Si-O cleavage in Si(OH)3-OPO(OH)2 (cluster model of PSG, etchant: HF, solvent: water), 3 further explicit waters, etchant at 1 mol/L, associative path by ωB97M-V/SMD//B3LYP-D4 (remark: this method missed its lab check; the change with temperature is unreliable) -> ΔG‡ at 80 °C (maximum rise in G from the reactants or any prior minimum) 38.1 kJ/mol, per-bond log10 TST rate (rate in s⁻¹) for 1 M etchant at T = 80 °C 7.2